First-principles data

| Crystal | Space group | Case | Theory | Remark | Surface energy [J m⁻²] |
|---|---|---|---|---|---|
| Cs4Pt(N3)2 | I-42d | (110) surface | r2SCAN+rVV10 | - | 0.26 |
| KFeTe2 | I-42d | (211) surface | r2SCAN+rVV10 | - | 0.38 |
| Mg3Sb4S9(20-3) surface | C2/m, monoclinic | - | r2SCAN+rVV10 | - | 0.45 |
| CdSiN2(110) surface | Pna21, orthorhombic | - | r2SCAN meta-GGA | - | 1.75 |
| Ti3CrSn8(021) surface | C2, monoclinic | - | r2SCAN meta-GGA | - | 0.77 |
| NiIr7(331) surface | Fm-3m, cubic | - | r2SCAN meta-GGA | - | 2.82 |
| MnCoSi2(10-1) surface | P21, monoclinic | - | r2SCAN meta-GGA | - | 1.87 |
| BaNdV2O6(201) surface | P4/mmm, tetragonal | - | r2SCAN meta-GGA | - | 1.19 |
| Pb2CrO5(11-1) surface | C2/m, monoclinic | spin-unpolarized | r2SCAN+rVV10 | - | 0.47 |
| BaSr7Ti4Tc4O24 | P4/mmm | (111) surface | r2SCAN meta-GGA | may be polar | 1.59 |
| MnFeF5 | P21/c | (010) surface | r2SCAN+U | perhaps lowered by a distortion | 0.54 |
| Ca6Mg3Al(11-1) surface | P21/m, monoclinic | - | r2SCAN meta-GGA | - | 0.66 |
| ZnAl2O4 spinel(100) surface | - | - | r2SCAN meta-GGA | may be polar | 2.29 |
| LiSi2B(100) surface | P42/nmc, tetragonal | - | DFT (PBEsol) | may be polar | 1.65 |
| Nb2V4InSn(211) surface | P4/mmm, tetragonal | - | r2SCAN meta-GGA | - | 2.08 |
| Mn4Ir3Ga | I-4m2 | (114) surface | r2SCAN meta-GGA | - | 1.78 |
| LiAgSn2F10·2H2O | P1 | (101) surface | r2SCAN meta-GGA | perhaps lowered by a distortion | 0.16 |
| LuRu(310) surface | Pm-3m, cubic | - | r2SCAN meta-GGA | - | 1.99 |
| Li2Au5Al(201) surface | Pbam, orthorhombic | - | r2SCAN meta-GGA | - | 0.84 |
| ClO2F | P212121 | (100) surface | r2SCAN meta-GGA | - | 0.05 |
| Sc3RhO6(11-23) surface | R-3, rhombohedral | - | r2SCAN+rVV10 | may be polar | 1.84 |
| Ni4Pd(100) surface | I4/m, tetragonal | - | r2SCAN+rVV10 | - | 2.60 |
| Ni8Ga7Ge(11-20) surface | R3, rhombohedral | spin-unpolarized | r2SCAN meta-GGA | - | 1.67 |
| Nd3Tb3CrSbTe(12-30) surface | P-6, hexagonal | - | DFT (PBEsol) | - | 0.95 |
| D019 Fe3Sn | P63/mmc | (21-30) surface | r2SCAN meta-GGA | - | 1.38 |
| Li2HfTeO6(01-12) surface | R3, rhombohedral | - | r2SCAN+rVV10 | - | 1.70 |
| SiF4 | I-43m | (321) surface | r2SCAN meta-GGA | - | 0.05 |
| Cs2AgSb(310) surface | Cmcm, orthorhombic | - | r2SCAN meta-GGA | perhaps lowered by a distortion | 0.21 |
| Ca5P3 | Pnma | (100) surface | r2SCAN+rVV10 | - | 0.73 |
| Y2Mn4C5(20-3) surface | C2/m, monoclinic | - | r2SCAN meta-GGA | - | 1.58 |
| HfMnP(210) surface | Pnma, orthorhombic | - | r2SCAN meta-GGA | - | 1.79 |
| InSn2Sb(213) surface | I-42d, tetragonal | - | r2SCAN+rVV10 | - | 0.64 |